crystal	symmetry	method	result
strontium yttrium niobate	C2/m, #12	r2SCAN	energy spacing of the two uppermost valence bands 0.05 eV
Li4Cu3AcF12	Im-3, #204	r2SCAN	m(Cu) 0.55 μ_B; m(F) 0.03 μ_B